Task: estimate the r²SCAN result for Hf2ZrTiO8 in I-42m, tetragonal (-1% [110] uniaxial strain).
Answer: a 5.013 angstrom, cell length c 10.41 angstrom, crystallographic density D_x 7.926 g cm⁻³, mean NN distance 1.971 angstrom, d_min(Ti–first shell) 1.848 angstrom and d_max from Ti to its first coordination shell 1.869 angstrom

Task: estimate the PBEsol result for Mn2FeNi in P4mm, tetragonal (+4.5% [100] uniaxial strain) (remark: doubtful).
Answer: electronic density of states near the Fermi level (within about 0.2 eV) 1.163 states/eV per atom, average Fermi velocity 2.923 10⁵ m/s, DOS spin polarization near E_F 15.77 %, largest single-site spin moment (m_max) 1.866 Bohr magnetons, strain energy per atom 20.16 meV atom⁻¹ and uniaxial stress (tension positive) 12.84 GPa

Task: estimate the HSE06 result for Mg2AsCl in R3m, rhombohedral (lattice fixed to that of Mg2PCl).
Answer: calculated direct band gap 0.588 eV

Task: estimate the r²SCAN result for GaAlNSb in Pmc2_1, orthorhombic (lattice fixed to that of GaAlNAs).
Answer: electronic density of states near the Fermi level (within about 0.2 eV) 0.118 states/eV per atom

Q: What does PET-OMAD-S (machine-learned potential) give for SiZrCN in P4/mmm, tetragonal?
A: The average volume per atom is 11.0 Å³/atom.

Task: estimate the PBEsol result for YLuSi2O7 in C2/m, monoclinic ((100) in-plane biaxial strain of -1%).
Answer: calculated direct band gap 4.789 eV

Q: What does optB88-vdW give for HgZn4As3 in P4/mmm, tetragonal?
A: The bulk modulus B is 28 GPa.

Task: estimate the PBE result for PbMgO2 in P4/nmm.
Answer: lowest zone-center optical phonon frequency (negative if imaginary) 22.13 cm⁻¹, mean electronic dielectric constant ε_∞ 5.932 and n_∞ (orientational average) 2.436